First-principles data

r2SCAN+rVV10//rev-vdW-DF2 predicts that *MoOCl4 → *MoCl4 + *O on CH3*-precovered Mo(110), 7.1 CH3* nm⁻² (1.12 nm² of surface per periodic cell) (remark: the same calculation in rev-vdW-DF2 missed its lab check on clean surfaces' barriers; the barrier may be too high, as the path starts above the reactants' lowest state; the layer rearranges into a higher form than its reference, and a lower one may exist) has a transition-state level on the energy profile, with the gas-phase reactant as zero of -2.84 eV and a transition-state energy relative to that on the clean surface, both referenced to the gas phase of 3.78 eV.
r2SCAN predicts that interstitial O in a stack of amorphous HfO2 and amorphous SiO2 between TiN(001) electrodes with 1.7 more O per nm² (10.5 Å from the electrode's outer plane at interface 1 (with the amorphous HfO2) and 1.7 Å from the boundary between the oxides, in the amorphous HfO2, 8.6×10¹³ per cm²) (remark: one site in one model; the defect moves or rebonds away from this site; includes a wider rearrangement of the stack; only one void was searched; not checked against measurements) has a defect formation energy at the electrode Fermi level, referenced to O2 molecules of -5.63 eV.
r2SCAN+rVV10 gives a neutral As atom on Si's site in Si(001)-(2×1):H at an in-plane strain of +3.0% (cell cross-section 2.51 nm² parallel to the surface) an average bond length between As in the outermost atomic layer and its host neighbors of 2.45 angstrom, an average bond distance ⟨r⟩ to the surrounding host atoms for As in the second atomic plane of 2.45 angstrom, a mean length of the As atom's bonds to the host (in the third atomic layer (between the dimer rows)) of 2.50 Å, a mean length of the As atom's bonds to the host (in the third atomic layer (under a dimer row)) of 2.42 Å, a mean length of the As atom's bonds to the host (in the fourth atomic layer (between the dimer rows)) of 2.48 Å and a mean length of the As atom's bonds to the host (in the fourth atomic layer (under a dimer row)) of 2.42 Å.
r2SCAN+rVV10 gives the reaction O-H* + O-SiH2(NHtBu)* → (O)2SiH2* + tBuNH2 (later ligand exchange; following O-H* + SiH2(NHtBu)2 → O-SiH2(NHtBu)* + tBuNH2; the grafted Si is bonded to one O of the surface) on a-InGaZnO4 with 6.9 OH/nm² (cell cross-section 1.16 nm² parallel to the surface) (remark: may be largely strain; one patch of a glass that a learned potential made; other bonds change too) a Si-O bond length of the newly formed bond in the product of 1.68 angstrom.
r2SCAN+rVV10 on rescaled rev-vdW-DF2 geometries gives P_Ta in ε-TaN(10-11) (N termination, site depth 3.7 Å) (remark: the same calculation in rev-vdW-DF2 missed its lab check on pure metals; metastable, as a structure with a displaced host atom lies lower) a substitution energy E_sub with PH3 gas minus 3/2 H2 as the P reservoir and solid Ta as the Ta reservoir of 5.87 eV.
HSE06 predicts that substrate-free 1L 2H-MoTe2 with one In adatom (remark: the spin is unsure; may be a broken-symmetry spin state; such sites, shapes and spins missed their lab check) has a net spin magnetic moment (q = -1) of 0.0 Bohr magnetons.
r2SCAN gives GaAs (F-43m) with 6.25% of the As atoms replaced by Ge (1.4×10²¹ cm⁻³) (periodically repeated neutral dopants, lattice constants fixed at the undoped r2SCAN values) (remark: not checked against measurements) a calculated ΔE_g from dopant-induced strain only of -0.010 eV.
r2SCAN with HSE06 band edges predicts that zirconium-site sodium (Na_Zr) in orthorhombic perovskite PbZrO3 (space group Pbam, No. 55) (chemical potentials referenced to the elemental phases) (remark: not checked against measurements) has a formation energy for E_F in the middle of the band gap of 6.47 eV and a q minimizing the formation energy E_f(q) at E_F = E_g/2 above the VBM of -3 e.
DD-PBE0 on HSE06 geometries gives interstitial Mo in diamond cubic Si (space group Fd-3m) (charge +1, spin 1/2, about C3v symmetry, nucleus: Si with 4 Si at 2.35 to 2.36 Å, 4.5 Å from the atom with the most spin, mean of 6 alike) (remark: sensitive to the k-mesh; the isotropic part lacks core polarization) a Si-29 contact hyperfine constant of 3.39 MHz and an A_dip(²⁹Si) (A∥ = A_iso + 2A_dip) of 0.33 MHz.
PBE0-D3(BJ)//ωB97X-D3(BJ) predicts that the gas-phase dissociation InMe2(OH) → InMe2 + OH (remark: not checked against measurements) has a dissociation energy at 0 K of 3.83 eV.
r2SCAN-D4/SMD//B3LYP-D4 with no outer waters gives the aqueous conversion of [Cu(C3H4N2)(OH)] (linear, singlet, ligand bound by 1 ring N, protonated at ring N) to [Cu(C3H3N2)(H2O)2] (T-shaped, singlet, ligand bound by 1 ring N) (balanced by liquid water; ligand, in any protonation state: imidazole) (remark: not checked against measurements) a change in standard Gibbs free energy at 25 °C of 38.8 kJ/mol.
rev-vdW-DF2 gives MeSH adsorbed on bare Ir(111) (adsorbed as the whole molecule, 0.98 per square nanometre) (remark: the same calculation in r2SCAN+rVV10 missed its lab check) an adsorption energy E_ads (negative = exothermic) of -1.42 eV.
RPBE ΔSCF on r2SCAN+rVV10 geometries gives an F atom (bonded to Mo; one of 6 alike) of gaseous molybdenum hexafluoride (MoF6) (isolated molecule) (remark: its lab check passed, but lacked some of these elements) a F 1s core ionization energy (vacuum-level reference, calibrated using one measured peak) of 692.88 eV and a F 1s XPS chemical shift referenced to the F atom bonded to H in the free HF molecule of -1.43 eV.
HSE06 ΔSCF predicts that an O atom (bonded to 2 Al at 1.72 to 1.93 Å and 1 In at 2.11 Å; 2.4 Å from the defect's centre; 0.9 Å into the amorphous Al2O3 from the interface) at an O vacancy (charge +2; 0.1 Å into the amorphous In3GaZn2O8 from the interface) in a stack of amorphous Al2O3/amorphous In3GaZn2O8 heterostructure (remark: atoms' shifts narrowly missed their lab check; one small model of the interface; includes a wider rearrangement of the stack; atoms move off their sites) has a XPS binding-energy shift of O 1s from the same atom's defect-free value of 0.84 eV.
PBE0-D3(BJ)//ωB97X-D3(BJ) gives the CF3CHFCF2 + F⁺ + 2e⁻ channel in the electron ionization of gas-phase CF3CHFCF3 (parent molecule: 1,1,1,2,3,3,3-heptafluoropropane) a thermochemical onset at 0 K of 22.55 eV.
HSE06 gives an interfacial Si dangling bond (C₃ back-bonds) at nitrided SiO2 on polar 4H-SiC (0.7 Å into the 4H-SiC from interface 1, the Si face, (0001), of 4H-SiC against nitrided SiO2, total charge 0, reaction: Si-H + H2O → Si-OH + H2) (remark: one path at one site in one model; not checked against measurements) an E_a (forward) of 1.30 eV, a reverse activation energy of 2.52 eV and an energy difference between final and initial states, E_f − E_i of -1.22 eV.